According to WC, hexagonal Ca1 Cd1 Sn1 (space group P6_3mc) has a lowest zone-center optical phonon frequency (negative if imaginary) of 74.23 cm^-1. At the HSE06 level, tetragonal carborundum (space group P4_2/mnm) shows a calculated direct gap E_g,dir of 3.861 eV. Experimentally, SiC (cubic, F-43m) has a smallest direct gap of 6.0 eV (300 K). According to HSE06, Ga2InAsSb2 (space group Imm2) (+3% uniaxial strain along [001]) has a calculated band-gap energy of 0.15 eV. According to r2SCAN+rVV10, Ni4Mg3In5 (space group P-43m) (on the lattice of Pt4Mg3In5) has a DOS within ~0.4 eV of E_F of 0.557 states/eV per atom.